Simulation summary

Crystal	Symmetry	Method	Atomic volume [Å³/atom]
V2AgGa	P2_1/m, No. 11	MACE-MPA-0 (machine-learned potential)	15.0
K2Pd3Se4	Fmmm	SevenNet-0 (machine-learned potential)	27.7
ordered Si0.5Sn0.5	P4_322, No. 95	r2SCAN	26.9
TaNbPt3S2Se8	Cm, No. 8	r2SCAN+D3(BJ)	21.3
Au6ZnCu	P4/mmm	PET-OMat-S (machine-learned potential)	16.8
strontium lanthanum gallate (SrLaGaO4)	I4mm, No. 107	r2SCAN	13.3
SrAg2GaGe	I4mm, No. 107	MACE-MPA-0 (machine-learned potential)	22.4
ordered CdGeP1.5As0.5	C2, No. 5	HSE06	23.1